crystal & symmetry & case & functional & result \\
\hline
bromine(III) fluoride & Cmc2$_{1}$, orthorhombic & +3% strain applied along the [001] axis & rev-vdW-DF2 & m$_{h}$* (harmonic average over directions) 1.879 mₑ; E$_{strain}$ 1.195 meV per atom; uniaxial tensile stress (negative in compression) 0.759 GPa \\
LuScSi$_{2}$O$_{7}$ & C2, monoclinic & - & PBE & cell volume per atom 12.4 Å3/atom \\